Task: estimate the PBEsol result for Al2 Au1 Cu1 Se4 [I-4, No. 82] (under +3.38% shear between [100] and [001]) (remark: without LO-TO splitting).
Answer: highest Γ-point phonon frequency 360 1/cm